Computed values

## BPSG dielectric containing three boron and two phosphorus atoms per 14 silicon atoms (represented by Si₂₈B₆P₄O₇₅), reaction P=O + NH3 → P(NH2)-OH of one molecule with one P=O bond, selected typical bond: 1.45 Å, bonds from target P to O: 1.45, 1.57, 1.57 and 1.60 Å, coordination of the double-bond O: 1 P
r2SCAN on r2SCAN+rVV10 geometries results
remark: not checked against measurements; the glass is a bond-switching model; other bonds change too
energy of the molecular precursor state relative to the gas-phase molecule plus the empty glass: 0.52 eV

## tungstenite (WS₂) (P6₃/mmc), (Cl_{S} + Hᵢ) complex, 2H polytype, at the measured lattice, charge 0, atom: W with 1 H at 1.62 Å and 5 S at 2.38 to 2.39 Å, 1.6 Å from the defect
HSE06 ΔSCF on r2SCAN geometries results
remark: such values missed their lab check, which had only other elements
ΔEB(W 4f) relative to the perfect crystal: -0.68 eV

## second transition state in the aqueous cleavage of the Si-C bond of SiF-CH2 at a corner of the cage Si4(CH2)6, whose other corners bear H (a cluster model of SiC) by OH⁻, 3 further explicit waters, etchant at 1 mol/L, associative path; at this point: Si-C breaks and H transfer
B3LYP-D4/C-PCM results
distance between the central Si and the leaving C: 2.829 Å
imaginary frequency (absolute value): 276 1/cm

## ZrO₂ (polar orthorhombic, No. 29) doped with Sc and Nb on 6.25% and 6.25% of the cation sites respectively, no applied stress, one SQS realization with cell contents Zr₂₈Sc₂Nb₂O₆₄
PBEsol results
remark: not checked against measurements
Hill-averaged bulk modulus: 202 GPa
shear modulus (Voigt–Reuss–Hill average): 102 GPa

## the reaction SiCl3OCH(CH2N(CH3)2)(CH3)* → SiCl2OCH(CH2N(CH3)2)(CH3)* + Cl* on Ni/Si-terminated NiSi(111)
harmonic transition-state theory on r2SCAN+rVV10//rev-vdW-DF2 results
remark: the same calculation in rev-vdW-DF2 missed its lab check on barriers; it probably has a faster way to split
log10 k_fwd (s⁻¹) at 200 °C: 1.5
log10 k_fwd (s⁻¹) at 300 °C: 3.5
log10 k_fwd (s⁻¹) at 400 °C: 4.9
lg(k_rev/s⁻¹) at 300 °C, site-normalised, unit coverages: -7.6
log10 of the reaction probability per incident gas molecule at 300 °C: -1.4

## amorphous Ga-Zn oxide (Ga:Zn = 1:1), Ga atom (neighbours O at 1.80, 1.83, 1.85 and 1.86 Å; nearest metal Zn at 2.89 Å), defect-free, quenched sample 1
r2SCAN ΔSCF results
remark: not checked against measurements; a learned potential made the glass
Ga 2p BE shift vs. mean Ga BE of the defect-free film: -0.38 eV

## Si (Fd3̄m), interstitial He atom at an intrinsic stacking fault (ISF) on (111), charge state 0, relative to its most stable bulk site
HSE06 on r2SCAN geometries (VASP) results
remark: not checked against measurements
segregation energy at a site with 6 silicon neighbours, 1.6 Å from the fault centre: -0.323 eV

## amorphous indium gallium zinc oxide with an atomic ratio of In:Ga:Zn = 1:1:2, Zn atom (bonded to 4 O; 3.14 Å from the defect) at interstitial H (charge -1; as H on metal; nearest metals In at 1.8 Å, In at 2.0 Å, In at 2.9 Å, Zn at 3.0 Å and Zn at 3.0 Å)
r2SCAN results
remark: not checked against measurements; a learned potential made the glass; usually not the lowest form at this charge; includes a lasting rearrangement of the glass; without the cell's charged background, about 0.2 eV higher per unit of positive charge; with the core hole its sign may differ
Zn 1s BE shift (initial state only) vs. mean Zn BE of the defect-free film: -0.16 eV
Zn 1s BE shift (initial state only, same atom, defective minus pristine): 0.14 eV

## amorphous indium gallium zinc oxide with an atomic ratio of In:Ga:Zn = 5:1:6, O atom (bonded to 2 In and 2 Zn at 1.91 to 2.26 Å), pristine, quenched model 2
r2SCAN with semicore states results
remark: such values missed their lab check; a learned potential made the glass
¹⁷O quadrupolar coupling constant C_Q: 2.97 MHz

## reaction Ir(cyclo[CH2CHCHCHCHCH])(MeCp)* → Ir(MeCp)* + cyclo[CH2CHCHCHCHCH]* on Ir(111)
harmonic transition-state theory on rev-vdW-DF2 results
remark: this method missed its lab check on barriers; the barrier may be far too high, as the path may not begin at the reactant's lowest pose
log10 k_fwd (s⁻¹) at 200 °C: 6.1
log10 k_fwd (s⁻¹) at 300 °C: 7.5
log10 k_fwd (s⁻¹) at 400 °C: 8.5
lg(k_rev/s⁻¹) at 300 °C, site-normalised, unit coverages: -1.1

## Cl₂/chlorinated rutile-TiO₂(110) (Cl_t 2.6 nm⁻², Cl_br 2.6 nm⁻²), 0.87 intact molecules per nm²
ωB97M-V//r2SCAN+rVV10 results
remark: not checked against measurements; depends on the slab's thickness
adsorption energy, defined as E(adsorbate/surface) − E(surface) − E(free adsorbate): -0.71 eV

## an isolated pair of neutral B and Si atoms, lowest electronic state found, classical scattering by the repulsive part of the potential, by centre-of-mass energy
scalar-relativistic Hartree-Fock results
remark: not checked against measurements
transport cross section at 100 eV: 1.76 Å²
transport cross section at 300 eV: 0.842 Å²
transport cross section at 1000 eV: 0.337 Å²
transport cross section at 3000 eV: 0.114 Å²